r2SCAN run on W3Mn (space group Fm-3m) finished: volume = 15 Å³/atom
ensemble Monte Carlo (on r²SCAN's valleys corrected by HSE06) run on InGaP2 (space group Pmn21), bands: hse06, direction: fastest, kelvin: 300, field: 20, length: 50 finished: maximum drift velocity of electrons = 1.65 10⁷ cm/s, field at which electrons reach 90% of their maximum velocity = 20 kV/cm, field at the electrons' peak velocity = 31 kV/cm, fall of the electrons' velocity between the field of its maximum and twice that field = 21 %, drift velocity of electrons at 20 kV/cm = 1.47 10⁷ cm/s, mean energy of electrons at 20 kV/cm = 0.087 eV
LDA run on BaCaN4 (space group C2/m), (112) face finished: surface energy = 0.7 J/m2
a fit to the RPA's screening (on r²SCAN's bands) run on Sc4TaNb3O16 (space group Pmm2) finished: inverse range of the screening = 1.41 Å⁻¹
r²SCAN+rVV10 run on BaZnSnBi (space group I4/mmm) finished: volume = 31 Å³/atom
r²SCAN with the coupling to phonons run on Sc2VMoC4 (space group P63/mmc) finished: Sommerfeld coefficient γ in r2SCAN = 13.83 mJ/(mol K²)
r²SCAN with the gap of HSE06, with independent particles run on SnTa2O6 (space group Cm) finished: highest principal refractive index at 532 nm = 2.38
r²SCAN+rVV10, from the Fermi surface run on NaSrGe2O6 (space group Fm-3m) finished: mean plasma frequency = 1.79 eV
r2SCAN run on BaLaAg2O4 (space group P4/mmm) finished: volume = 16 Å³/atom
strained cells' stresses (r²SCAN+rVV10) run on Sn2TeSe (space group Pmc21), temperature: 900, bands: hse06, carriers: electrons, doping: 19 finished: longitudinal modulus, as AMSET was given it = 52 GPa
r2SCAN run on KNaIn2O4 (space group R-3m) finished: shear modulus = 59 GPa, Young's modulus = 148 GPa
linear response in r²SCAN run on YTh3C2As2 (space group R-3m) finished: electron-phonon coupling λ in r2SCAN = 0.44
r2SCAN run on La5Bi3Al8O24 (space group R3) finished: volume = 11 Å³/atom
r2SCAN run on Sr2SF2 (space group P-3m1), (01-11) face finished: ionization energy = 4.8 eV
r²SCAN+rVV10 run on Sr11GaSb9 (space group Iba2) finished: energy of formation = -1.2 eV/atom
Boltzmann equation in PET-MAD, on a structure that the potential relaxed and DFT didn't run on K6CaCl8 (space group Fm-3m), temperature: 300 finished: share of the lattice thermal conductivity that is tunnelling between modes at 300 K by the Boltzmann equation in a learned potential = 20.71 %, share of the heat-carrying phonons' scattering that is by four-phonon collisions at 300 K by the Boltzmann equation in a learned potential = 15.2 %, free path beyond which half of the heat is carried at 300 K by the Boltzmann equation in a learned potential = 9.0 nm, lattice thermal conductivity along a at 300 K by the Boltzmann equation in a learned potential = 1.40 W/(m K), lattice thermal conductivity along b at 300 K by the Boltzmann equation in a learned potential = 1.40 W/(m K), lattice thermal conductivity along c at 300 K by the Boltzmann equation in a learned potential = 1.40 W/(m K)
r²SCAN+rVV10 run on Sr5Bi2O2 (space group P4/mmm) finished: volume = 29 Å³/atom
PBEsol run on LiWN2 (space group P63/mmc) finished: energy of formation = -0.7 eV/atom
r2SCAN run on CePd6O8 (space group Cmmm) finished: energy of formation = -1.1 eV/atom
r2SCAN run on TiV3Mn6Fe8Si6 (space group P-3m1) finished: bulk modulus = 221 GPa
HSE06 run on BaSr3Hf4Ge4O20 (space group P2), temperature: 300 finished: lattice thermal conductivity in HSE06 at 300 K in the best direction = 3.01 W/(m K), mean lattice thermal conductivity with one isotope of each element at 300 K by the Boltzmann equation in HSE06 = 2.40 W/(m K), share of the heat-carrying phonons' scattering that is by four-phonon collisions at 300 K by the Boltzmann equation in HSE06 = 12.8 %, free path beyond which half of the heat is carried at 300 K by the Boltzmann equation in HSE06 = 13.8 nm, lattice thermal conductivity along a at 300 K by the Boltzmann equation in HSE06 = 2.56 W/(m K), lattice thermal conductivity along b at 300 K by the Boltzmann equation in HSE06 = 2.30 W/(m K)
Boltzmann equation in PET-MAD, on a structure that the potential relaxed and DFT didn't run on K3LiMg2Ge2O8 (space group Pca21), temperature: 300 finished: share of the lattice thermal conductivity that is tunnelling between modes at 300 K by the Boltzmann equation in a learned potential = 46.00 %, share of the heat-carrying phonons' scattering that is by four-phonon collisions at 300 K by the Boltzmann equation in a learned potential = 14.0 %, free path beyond which half of the heat is carried at 300 K by the Boltzmann equation in a learned potential = 12.1 nm, lattice thermal conductivity along a at 300 K by the Boltzmann equation in a learned potential = 1.24 W/(m K), lattice thermal conductivity along b at 300 K by the Boltzmann equation in a learned potential = 1.19 W/(m K), lattice thermal conductivity along c at 300 K by the Boltzmann equation in a learned potential = 1.75 W/(m K)
r2SCAN run on Gd2YH3O3 (space group Imm2), (101) face (remark: may be polar) finished: surface energy = 1.1 J/m2
HSE06 run on Ge4SiO4Te2Se4 (space group I-4) finished: calculated band gap = 2.8 eV